First-principles data

A Ga atom (bonded to 4 O; 3.60 Å from the defect) at an O vacancy holding one H (charge -1; as H on metal; the missing O was bonded to 1 In, 1 Ga and 1 Zn; nearest metals Zn at 1.6 Å, Ga at 2.0 Å, In at 2.5 Å, Ga at 3.2 Å and Zn at 3.7 Å) in amorphous InGaZnO4 of low density (4.75 g/cm³) was studied in r2SCAN (remark: such values missed their lab check; a learned potential made the glass; metals trap two of the electrons, and in HSE06 such forms are almost never as stable as charge +1), where its C_Q(⁷¹Ga) equals -12.7 MHz and its EFG asymmetry parameter η equals 0.80.